{"formula": "SiGe3", "sg": "No. 166", "xc": "GFN1-xTB (tight binding)", "remark": "without LO-TO splitting", "top optical phonon [cm-1]": 378}
{"formula": "V2In", "sg": "No. 139", "case": "same cell size and shape as V2Al", "xc": "LDA", "density of states within about 0.2 eV of the Fermi level [states/eV per atom]": 0.677, "mean Fermi velocity [10⁵ m/s]": 3.463}